Calculated properties

r2SCAN meta-GGA gives an O atom (bonded to 3 In; 3.11 Å from the defect) at an O vacancy holding one H (charge -1; as H on metal; the missing O was bonded to 1 In and 2 Ga; nearest metals Ga at 1.8 Å, In at 2.1 Å, Ga at 2.4 Å, In at 3.0 Å and Ga at 3.6 Å) in amorphous In-Ga oxide (In:Ga = 1:2) (remark: not checked against measurements; a learned potential made the glass; it may ionize in a larger cell; metals trap two of the electrons, and in HSE06 such forms are almost never as stable as charge +1; without the cell's charged background, about 0.2 eV higher per unit of positive charge; with the core hole its sign may differ) an initial-state oxygen 1s core-electron binding energy minus its mean value in the film without defects of -0.63 eV and an O 1s binding energy shift in the initial-state approximation, relative to the same atom without the defect of -0.10 eV. r2SCAN meta-GGA gives an O atom (bonded to 3 In and 1 Zn; 3.29 Å from the defect) at an O vacancy with one H 2.8 Å away (charge -1; as H on metal; the missing O was bonded to 3 In; the metals nearest to the vacant site are In at 1.4 Å, Zn at 2.0 Å, Zn at 2.4 Å, In at 2.5 Å and Zn at 3.2 Å) in amorphous In-Zn oxide (In:Zn = 2:1) (remark: not checked against measurements; a learned potential made the glass; the structure isn't a minimum in HSE06; it may ionize in a larger cell; metals trap two of the electrons, and in HSE06 such forms are almost never as stable as charge +1; without the cell's charged background, about 0.2 eV higher per unit of positive charge; with the core hole its sign may differ) an initial-state oxygen 1s core-electron binding energy minus its mean value in the film without defects of 0.31 eV and an O 1s binding energy shift in the initial-state approximation, relative to the same atom without the defect of 0.06 eV. r2SCAN meta-GGA gives an O atom (bonded to 3 In and 1 Ga; 3.68 Å from the defect) at an O vacancy (charge +2; the missing O was bonded to 3 In and 1 Ga; nearest metals In at 2.1 Å, Ga at 2.4 Å, In at 2.5 Å, In at 2.7 Å and Ga at 3.3 Å) in amorphous In-Ga oxide (In:Ga = 3:1) (remark: not checked against measurements; a learned potential made the glass; without the cell's charged background, about 0.2 eV higher per unit of positive charge; with the core hole its sign may differ) an initial-state oxygen 1s core-electron binding energy minus its mean value in the film without defects of 0.54 eV and an O 1s binding energy shift in the initial-state approximation, relative to the same atom without the defect of -0.19 eV. r2SCAN meta-GGA predicts that an O atom (neighbours Ga at 2.04 Å (which has 5 O), In at 2.07 Å (5 O), In at 2.24 Å (4 O), In at 2.27 Å (5 O); 2.57 Å from the defect) at an O vacancy holding one H (charge -1; as H on metal; the missing O was bonded to 4 In; nearest metals In at 2.1 Å, In at 2.2 Å, In at 2.3 Å, In at 2.4 Å and Ga at 2.7 Å) in a-InGaO (In:Ga = 2:1) (remark: not checked against measurements; a learned potential made the glass; it may ionize in a larger cell; metals trap two of the electrons, and in HSE06 such forms are almost never as stable as charge +1; without the cell's charged background, about 0.2 eV higher per unit of positive charge; with the core hole its sign may differ) has an initial-state oxygen 1s core-electron binding energy minus its mean value in the film without defects of 0.30 eV and an O 1s binding energy shift in the initial-state approximation, relative to the same atom without the defect of 0.21 eV. r2SCAN meta-GGA predicts that an O atom (bonded to 2 Ga and 1 Zn; 3.71 Å from the defect) at interstitial H (charge -1; as a hydroxyl; nearest metals Zn at 2.3 Å, Ga at 2.5 Å, Ga at 3.1 Å, Zn at 3.4 Å and Ga at 3.4 Å) in a-GaZnO (Ga:Zn = 2:1) (remark: not checked against measurements; a learned potential made the glass; metals trap two of the electrons; without the cell's charged background, about 0.2 eV higher per unit of positive charge; with the core hole its sign may differ) has an initial-state oxygen 1s core-electron binding energy minus its mean value in the film without defects of 0.18 eV and an O 1s binding energy shift in the initial-state approximation, relative to the same atom without the defect of 0.00 eV. r2SCAN meta-GGA gives an O atom (bonded to 1 In and 3 Zn; 3.99 Å from the defect) at an O vacancy with one H 3.5 Å away (charge -1; as H on metal; the missing O was bonded to 1 In and 3 Zn; the metals nearest to the vacant site are In at 1.6 Å, In at 1.8 Å, Zn at 2.0 Å, Zn at 3.6 Å and In at 3.9 Å) in a-InGaZnO$_4$ (cooling rate 270 K/ps) (remark: not checked against measurements; a learned potential made the glass; metals trap two of the electrons, and in HSE06 such forms are almost never as stable as charge +1; includes a lasting rearrangement of the glass; without the cell's charged background, about 0.2 eV higher per unit of positive charge; with the core hole its sign may differ) an initial-state oxygen 1s core-electron binding energy minus its mean value in the film without defects of -0.14 eV and an O 1s binding energy shift in the initial-state approximation, relative to the same atom without the defect of 0.18 eV. r2SCAN meta-GGA gives an O atom (neighbours Ga at 1.83 Å (which has 4 O), Zn at 1.89 Å (5 O), In at 2.16 Å (5 O); 2.97 Å from the defect) at an O vacancy (charge 0; the missing O was bonded to 2 In and 1 Ga; nearest metals Ga at 1.5 Å, In at 2.4 Å, In at 2.5 Å, Zn at 2.9 Å and Ga at 2.9 Å) in amorphous In-Ga-Zn oxide (In:Ga:Zn = 2:3:1) (remark: not checked against measurements; a learned potential made the glass; with the core hole its sign may differ) an initial-state oxygen 1s core-electron binding energy minus its mean value in the film without defects of -0.50 eV and an O 1s binding energy shift in the initial-state approximation, relative to the same atom without the defect of -0.31 eV. r2SCAN meta-GGA gives an O atom (bonded to 1 In and 2 Ga; 3.53 Å from the defect) at an O vacancy (charge +2; the missing O was bonded to 1 In and 2 Ga; nearest metals Ga at 2.1 Å, In at 2.1 Å, Ga at 2.6 Å, Ga at 3.0 Å and In at 3.5 Å) in In-Ga-Zn oxide (amorphous, 1:4:1 metal atomic ratio) (remark: not checked against measurements; a learned potential made the glass; without the cell's charged background, about 0.2 eV higher per unit of positive charge; with the core hole its sign may differ) an initial-state oxygen 1s core-electron binding energy minus its mean value in the film without defects of -0.17 eV and an O 1s binding energy shift in the initial-state approximation, relative to the same atom without the defect of -0.04 eV. r2SCAN meta-GGA gives an O atom (bonded to 3 Ga; 3.25 Å from the defect) at an O vacancy holding one H (charge -1; as H on metal; the missing O was bonded to 3 Ga; nearest metals Ga at 1.5 Å, Ga at 1.5 Å, Ga at 1.8 Å, Ga at 3.3 Å and Ga at 3.5 Å) in a-GaZnO (Ga:Zn = 5:1) (remark: not checked against measurements; a learned potential made the glass; metals trap two of the electrons; without the cell's charged background, about 0.2 eV higher per unit of positive charge; with the core hole its sign may differ) an initial-state oxygen 1s core-electron binding energy minus its mean value in the film without defects of 0.81 eV and an O 1s binding energy shift in the initial-state approximation, relative to the same atom without the defect of 0.02 eV. r2SCAN meta-GGA predicts that an O atom (bonded to 1 Ga and 2 Zn; 3.37 Å from the defect) at an O vacancy holding one H (charge +1; as H on metal; the missing O was bonded to 1 Ga and 3 Zn; nearest metals Ga at 1.7 Å, Zn at 2.0 Å, Zn at 2.1 Å, Zn at 2.6 Å and Zn at 3.4 Å) in In-Ga-Zn oxide (amorphous, 1:3:6 metal atomic ratio) (remark: not checked against measurements; a learned potential made the glass; without the cell's charged background, about 0.2 eV higher per unit of positive charge; with the core hole its sign may differ) has an initial-state oxygen 1s core-electron binding energy minus its mean value in the film without defects of -0.23 eV and an O 1s binding energy shift in the initial-state approximation, relative to the same atom without the defect of -0.01 eV. r2SCAN meta-GGA gives an O atom (bonded to 1 In, 1 Ga and 1 Zn; 2.88 Å from the defect) at interstitial H (charge -1; as a hydroxyl; nearest metals In at 2.4 Å, Ga at 2.5 Å, In at 2.5 Å, In at 2.6 Å and Zn at 2.7 Å) in amorphous In-Ga-Zn oxide (In:Ga:Zn = 4:1:1) (remark: not checked against measurements; a learned potential made the glass; it may ionize in a larger cell; metals trap two of the electrons, and in HSE06 such forms are almost never as stable as charge +1; includes a lasting rearrangement of the glass; without the cell's charged background, about 0.2 eV higher per unit of positive charge; with the core hole its sign may differ) an initial-state oxygen 1s core-electron binding energy minus its mean value in the film without defects of 0.42 eV and an O 1s binding energy shift in the initial-state approximation, relative to the same atom without the defect of 0.29 eV. r2SCAN meta-GGA predicts that an O atom (bonded to 1 Ga and 2 Zn; 3.47 Å from the defect) at an O vacancy (charge 0; the missing O was bonded to 1 Ga and 2 Zn; nearest metals Zn at 1.3 Å, Ga at 1.6 Å, Zn at 1.7 Å, Zn at 3.4 Å and Ga at 3.5 Å) in a-GaZnO (Ga:Zn = 1:2) (remark: not checked against measurements; a learned potential made the glass; with the core hole its sign may differ) has an initial-state oxygen 1s core-electron binding energy minus its mean value in the film without defects of -0.46 eV and an O 1s binding energy shift in the initial-state approximation, relative to the same atom without the defect of -0.16 eV. r2SCAN meta-GGA predicts that an O atom (bonded to 2 In and 2 Ga; to 1 In and 2 Ga without the defect; 3.38 Å from the defect) at an O vacancy (charge +2; the missing O was bonded to 1 In, 1 Ga and 1 Zn; nearest metals Ga at 1.9 Å, Zn at 2.1 Å, In at 3.0 Å, In at 3.1 Å and In at 3.4 Å) in amorphous In-Ga-Zn oxide (In:Ga:Zn = 1:2:1) (remark: not checked against measurements; a learned potential made the glass; the structure isn't a minimum in HSE06; includes a lasting rearrangement of the glass; without the cell's charged background, about 0.2 eV higher per unit of positive charge; with the core hole its sign may differ) has an initial-state oxygen 1s core-electron binding energy minus its mean value in the film without defects of 1.27 eV and an O 1s binding energy shift in the initial-state approximation, relative to the same atom without the defect of 0.99 eV. r2SCAN meta-GGA gives an O atom (bonded to 2 In and 1 Ga; 3.56 Å from the defect) at an O vacancy (charge +2; the missing O was bonded to 3 In and 1 Zn; nearest metals In at 2.5 Å, In at 2.6 Å, Zn at 2.7 Å, In at 2.9 Å and In at 3.4 Å) in In-Ga-Zn oxide (amorphous, 3:1:1 metal atomic ratio) (remark: not checked against measurements; a learned potential made the glass; without the cell's charged background, about 0.2 eV higher per unit of positive charge; with the core hole its sign may differ) an initial-state oxygen 1s core-electron binding energy minus its mean value in the film without defects of 0.19 eV and an O 1s binding energy shift in the initial-state approximation, relative to the same atom without the defect of 0.17 eV. r2SCAN meta-GGA predicts that an O atom (bonded to 1 Ga and 3 Zn; to 4 Zn without the defect; 2.40 Å from the defect) at an O vacancy (charge +2; the missing O was bonded to 2 Ga and 2 Zn; nearest metals Ga at 1.9 Å, Zn at 2.2 Å, Zn at 2.3 Å, Ga at 3.3 Å and Zn at 3.6 Å) in a-GaZnO (Ga:Zn = 1:1) (remark: not checked against measurements; a learned potential made the glass; includes a lasting rearrangement of the glass; without the cell's charged background, about 0.2 eV higher per unit of positive charge; with the core hole its sign may differ) has an initial-state oxygen 1s core-electron binding energy minus its mean value in the film without defects of 0.48 eV and an O 1s binding energy shift in the initial-state approximation, relative to the same atom without the defect of 0.73 eV. r2SCAN meta-GGA gives an O atom (bonded to 1 In and 2 Ga; 3.36 Å from the defect) at interstitial H (charge -1; as H on metal; nearest metals Ga at 1.5 Å, Ga at 3.0 Å, Ga at 3.0 Å, Ga at 3.2 Å and Ga at 3.3 Å) in a-InGaO (In:Ga = 1:5) (remark: not checked against measurements; a learned potential made the glass; usually not the lowest form at this charge; without the cell's charged background, about 0.2 eV higher per unit of positive charge; with the core hole its sign may differ) an initial-state oxygen 1s core-electron binding energy minus its mean value in the film without defects of 0.21 eV and an O 1s binding energy shift in the initial-state approximation, relative to the same atom without the defect of -0.03 eV. r2SCAN meta-GGA predicts that an O atom (bonded to 1 In, 1 Ga and 1 Zn; 2.26 Å from the defect) at an O vacancy (charge +2; the missing O was bonded to 2 In, 1 Ga and 1 Zn; nearest metals Ga at 2.1 Å, Zn at 2.4 Å, In at 2.4 Å, In at 2.7 Å and Ga at 3.0 Å) in amorphous In-Ga-Zn oxide (In:Ga:Zn = 2:1:2) (remark: not checked against measurements; a learned potential made the glass; includes a lasting rearrangement of the glass; without the cell's charged background, about 0.2 eV higher per unit of positive charge; with the core hole its sign may differ) has an initial-state oxygen 1s core-electron binding energy minus its mean value in the film without defects of 0.39 eV and an O 1s binding energy shift in the initial-state approximation, relative to the same atom without the defect of 0.36 eV. r2SCAN meta-GGA gives an O atom (bonded to 3 Ga; 3.07 Å from the defect) at an O vacancy (charge 0; the missing O was bonded to 1 In, 1 Ga and 1 Zn; nearest metals Zn at 2.1 Å, In at 2.3 Å, Ga at 2.5 Å, Ga at 2.6 Å and Zn at 3.2 Å) in In-Ga-Zn oxide (amorphous, 3:2:1 metal atomic ratio) (remark: not checked against measurements; a learned potential made the glass; with the core hole its sign may differ) an initial-state oxygen 1s core-electron binding energy minus its mean value in the film without defects of 0.38 eV and an O 1s binding energy shift in the initial-state approximation, relative to the same atom without the defect of -0.04 eV. r2SCAN meta-GGA gives an O atom (neighbours Ga at 1.91 Å (which has 4 O), Ga at 2.02 Å (5 O), Zn at 2.24 Å (4 O), In at 2.26 Å (6 O); 2.18 Å from the defect) at an O vacancy holding one H (charge +1; as H on metal; the missing O was bonded to 2 Ga and 2 Zn; nearest metals Zn at 1.7 Å, Ga at 1.9 Å, Ga at 2.3 Å, Zn at 2.4 Å and Ga at 3.4 Å) in In-Ga-Zn oxide (amorphous, 1:3:2 metal atomic ratio) (remark: not checked against measurements; a learned potential made the glass; without the cell's charged background, about 0.2 eV higher per unit of positive charge; with the core hole its sign may differ) an initial-state oxygen 1s core-electron binding energy minus its mean value in the film without defects of 0.02 eV and an O 1s binding energy shift in the initial-state approximation, relative to the same atom without the defect of 0.43 eV. r2SCAN meta-GGA predicts that an O atom (bonded to 4 In; 3.12 Å from the defect) at an O vacancy with one H 3.2 Å away (charge -1; as H on metal; the missing O was bonded to 1 In and 2 Ga; the metals nearest to the vacant site are In at 1.7 Å, Ga at 1.7 Å, Ga at 2.2 Å, Ga at 2.6 Å and Ga at 3.5 Å) in a-InGaO (In:Ga = 1:1) (remark: not checked against measurements; a learned potential made the glass; metals trap two of the electrons, and in HSE06 such forms are almost never as stable as charge +1; includes a lasting rearrangement of the glass; without the cell's charged background, about 0.2 eV higher per unit of positive charge; with the core hole its sign may differ) has an initial-state oxygen 1s core-electron binding energy minus its mean value in the film without defects of 0.23 eV and an O 1s binding energy shift in the initial-state approximation, relative to the same atom without the defect of -0.12 eV. r2SCAN meta-GGA gives an O atom (bonded to 3 In; 3.67 Å from the defect) at an O vacancy holding one H (charge -1; as H on metal; the missing O was bonded to 4 In; nearest metals In at 2.0 Å, In at 2.5 Å, In at 2.5 Å, Ga at 2.7 Å and In at 3.2 Å) in amorphous In-Ga-Zn oxide (In:Ga:Zn = 10:1:1) (remark: not checked against measurements; a learned potential made the glass; it may ionize in a larger cell; metals trap two of the electrons, and in HSE06 such forms are almost never as stable as charge +1; includes a lasting rearrangement of the glass; without the cell's charged background, about 0.2 eV higher per unit of positive charge; with the core hole its sign may differ) an initial-state oxygen 1s core-electron binding energy minus its mean value in the film without defects of -0.31 eV and an O 1s binding energy shift in the initial-state approximation, relative to the same atom without the defect of -0.04 eV. r2SCAN meta-GGA gives an O atom (bonded to 1 Ga and 2 Zn; 3.43 Å from the defect) at interstitial H (charge +1; as a hydroxyl; nearest metals Zn at 2.5 Å, Zn at 2.6 Å, Zn at 2.6 Å, Zn at 2.7 Å and Zn at 2.7 Å) in amorphous Ga-Zn oxide (Ga:Zn = 1:5) (remark: not checked against measurements; a learned potential made the glass; includes a lasting rearrangement of the glass; without the cell's charged background, about 0.2 eV higher per unit of positive charge; with the core hole its sign may differ) an initial-state oxygen 1s core-electron binding energy minus its mean value in the film without defects of 0.21 eV and an O 1s binding energy shift in the initial-state approximation, relative to the same atom without the defect of -0.13 eV. r2SCAN meta-GGA predicts that an O atom (bonded to 4 In; to 3 In without the defect; 2.53 Å from the defect) at interstitial H (charge -1; as H on metal; nearest metals In at 1.7 Å, In at 3.1 Å, In at 3.1 Å, In at 3.2 Å and In at 3.5 Å) in amorphous form of In$_2$O$_3$ (remark: not checked against measurements; a learned potential made the glass; usually not the lowest form at this charge; includes a lasting rearrangement of the glass; without the cell's charged background, about 0.2 eV higher per unit of positive charge; with the core hole its sign may differ) has an initial-state oxygen 1s core-electron binding energy minus its mean value in the film without defects of 0.06 eV and an O 1s binding energy shift in the initial-state approximation, relative to the same atom without the defect of 0.06 eV. r2SCAN meta-GGA gives an O atom (bonded to 2 In and 2 Ga; 3.20 Å from the defect) at an O vacancy with one H 3.4 Å away (charge -1; as H on metal; the missing O was bonded to 1 In, 1 Ga and 2 Zn; the metals nearest to the vacant site are In at 1.4 Å, In at 2.1 Å, In at 2.1 Å, Zn at 3.0 Å and Ga at 3.4 Å) in amorphous In-Ga-Zn oxide (In:Ga:Zn = 4:2:3) (remark: not checked against measurements; a learned potential made the glass; metals trap two of the electrons, and in HSE06 such forms are almost never as stable as charge +1; without the cell's charged background, about 0.2 eV higher per unit of positive charge; with the core hole its sign may differ) an initial-state oxygen 1s core-electron binding energy minus its mean value in the film without defects of -0.38 eV and an O 1s binding energy shift in the initial-state approximation, relative to the same atom without the defect of 0.04 eV. r2SCAN meta-GGA gives an O atom (bonded to 1 In, 1 Ga and 2 Zn; 2.71 Å from the defect) at an O vacancy holding two H (charge 0; as two H on metals; the missing O was bonded to 2 In, 1 Ga and 1 Zn; nearest metals Zn at 2.1 Å, Ga at 2.1 Å, In at 2.2 Å, In at 2.3 Å and In at 3.4 Å) in In-Ga-Zn oxide (amorphous, 5:1:3 metal atomic ratio) (remark: not checked against measurements; a learned potential made the glass; with the core hole its sign may differ) an initial-state oxygen 1s core-electron binding energy minus its mean value in the film without defects of 0.00 eV and an O 1s binding energy shift in the initial-state approximation, relative to the same atom without the defect of 0.06 eV. r2SCAN meta-GGA predicts that an O atom (bonded to 4 Zn; 3.80 Å from the defect) at an O vacancy (charge +2; the missing O was bonded to 1 In, 1 Ga and 2 Zn; nearest metals Zn at 1.9 Å, Zn at 2.2 Å, Ga at 2.4 Å, In at 2.6 Å and Zn at 3.1 Å) in amorphous In-Ga-Zn oxide (In:Ga:Zn = 5:1:6) (remark: not checked against measurements; a learned potential made the glass; without the cell's charged background, about 0.2 eV higher per unit of positive charge; with the core hole its sign may differ) has an initial-state oxygen 1s core-electron binding energy minus its mean value in the film without defects of 0.53 eV and an O 1s binding energy shift in the initial-state approximation, relative to the same atom without the defect of -0.07 eV.